Calculated properties

Within DFT-r2SCAN, a Ga atom (bonded to 4 O; 3.04 Å from the defect) at an O vacancy holding one H (charge -1; as H on metal; the missing O was bonded to 2 In, 1 Ga and 1 Zn; nearest metals Zn at 1.6 Å, In at 2.0 Å, In at 2.7 Å, Ga at 3.3 Å and Zn at 3.4 Å) in amorphous InGaZnO4 of low density (5.53 g/cm³) (remark: not checked against measurements; a learned potential made the glass; metals trap two of the electrons, and in HSE06 such forms are almost never as stable as charge +1; includes a lasting rearrangement of the glass; without the cell's charged background, about 0.2 eV higher per unit of positive charge; with the core hole its sign may differ) is found to have a Ga 1s binding energy shift in the initial-state approximation, relative to the Ga mean in the pristine film of 0.21 eV and a Ga 1s binding energy shift in the initial-state approximation, relative to the same atom without the defect of 0.27 eV.